Cl-covered Si(100) at 8.5 Cl atoms/nm², starting from the clean p(2×2) buckled-dimer surface, removal of one surface atom as SiCl4(g), surface unit cell of 1.18 nm² by rev-vdW-DF2//r2SCAN+rVV10 (remark: not checked against measurements; a rebuilt layer, which a real surface needn't reach; an upper bound) => lowest removal energy found among the sites, with any ligands supplied by the surface 1.99 eV